Q: What does r2SCAN give for CuNiTe$_{4}$ (C2/m)?
A: The calculated energy gap including spin-orbit interaction is 0.00 eV.

Task: estimate the r2SCAN+U result for ordered Na$_{0.5}$Li$_{0.5}$PuBr$_{4}$ (P2/m).
Answer: size of the Li NMR quadrupolar coupling C$_{Q}$ 0.086 MHz and max. NQR freq. (Li) 0.043 MHz

Task: estimate the r2SCAN+U+rVV10 result for TlAg$_{2}$CrCl$_{8}$ (P2/m).
Answer: density-of-states mass of conduction electrons 0.62 m_0, effective conduction band density of states (300 K) 1.2e+19 cm^-3, gap to the next-higher conduction band in the same spin channel 0.85 eV, hole effective mass m$_{p}$* 3.8 m_0, valence band DOS mass 7.1 m_0 and effective density of states for holes at room temperature 4.8e+20 cm^-3

Task: estimate the r2SCAN+rVV10 result for NpS$_{3}$ (neptunium trisulfide) (P2$_{1}$/m).
Answer: saturation magnetization 0.37 T and spin polarisation at the Fermi level 100 %

Task: estimate the r2SCAN result for CuAlTiS$_{4}$ (Imma).
Answer: shortest Cu–S bond length 2.26 Å, shortest Al–S bond length 2.40 Å and shortest Ti–S bond length 2.43 Å

Task: estimate the r2SCAN result for hexagonal yttrium disilicide.
Answer: yttrium electric field gradient (V$_{zz}$) -2.30 ×10²¹ V/m², EFG asymmetry parameter η at the Y site 0.00, silicon electric field gradient (V$_{zz}$) -1.95 ×10²¹ V/m² and EFG asymmetry parameter η at the Si site 0.00

Q: What does r2SCAN give for LaY$_{2}$In$_{9}$ (P4/mmm)?
A: The La 5d orbital occupancy per atom is 2.5, the E$_{F}$-referenced center of mass of the occupied La 5d partial DOS is -2.17 eV, the La 4f orbital occupancy per atom is 0.1, the E$_{F}$-referenced center of mass of the occupied La 4f partial DOS is -1.09 eV, the Y 4d orbital occupancy per atom is 2.3 and the E$_{F}$-referenced center of mass of the occupied Y 4d partial DOS is -2.13 eV.

Q: What does r2SCAN+rVV10 give for Tl₃Bi₃US₈ (R-3m, No. 166)?
A: The average QTAIM atomic volume of Tl is 30.6 Å^3, the average QTAIM atomic volume of Bi is 22.1 Å^3, the average QTAIM atomic volume of U is 19.7 Å^3 and the average QTAIM atomic volume of S is 29.6 Å^3.

Task: estimate the r2SCAN result for UFe6Ga6 (Immm).
Answer: average QTAIM atomic volume of U 20.2 Å^3, average QTAIM atomic volume of Fe 12.6 Å^3 and average QTAIM atomic volume of Ga 15.1 Å^3

Q: What does r2SCAN shifted to the HSE06 gap give for ThV$_{4}$O$_{12}$ (I4$_{1}$/acd)?
A: The long-wavelength refractive index is 2.03, the ε$_{∞}$ is 4.12, the real part of the complex refractive index at 589 nm is 2.11, the long-wavelength Δn is 0.021, the refractive-index anisotropy at 589 nm is 0.024 and the Abbe number is 19.

Task: estimate the r2SCAN+rVV10 shifted to the HSE06 gap result for C$_{14}$H$_{12}$F$_{12}$I$_{2}$N$_{2}$ (P-1).
Answer: long-wavelength refractive index 1.62, ε$_{∞}$ 2.63, real part of the complex refractive index at 589 nm 1.64, long-wavelength Δn 0.211, refractive-index anisotropy at 589 nm 0.230 and Abbe number 44

Q: What does r2SCAN+rVV10 give for KYbSe$_{2}$ (potassium ytterbium diselenide) (R-3m)?
A: The B/G ratio is 1.73, the v$_{l}$ is 3.58 km/s, the shear sound velocity is 2.05 km/s, the average sound speed v$_{avg}$ is 2.27 km/s, the Debye temperature θ$_{D}$ is 223 K and the κ$_{L}$,min is 0.46 W m-1 K-1.